Calculated properties

Q: What does EAM (force field) give for FeNi3 in Fm-3m, #225 (remark: doubtful: the cell and its end members may not have kept one structure)?
A: The mixing energy relative to Fe and Ni in the Im-3m structure is 39.07 meV atom⁻¹.